First-principles data

r²SCAN molecular dynamics predicts that the recoil ejection of CH3 from the surface of α-cristobalite SiO2(101) with 4.9 OCH3 per nm² (kick along the outward normal to the group CH3 as a whole, which has 1 C-O bond to the surface and whose C lies 1.02 Å below the highest atom, 1.63 nm² cell at 0 K, one trajectory after a recoil of 6.186 eV) has a change in CH3 height from 0 to 6.09 fs of 0.520 Å, a change in CH3 height from 0 to 13.88 fs of 1.05 Å, a change in CH3 height from 0 to 23.36 fs of 1.52 Å, a change in CH3 height from 0 to 38.75 fs of 2.01 Å, a change in CH3 height from 0 to 65.75 fs of 2.50 Å and a change in CH3 height from 0 to 109.25 fs of 3.01 Å.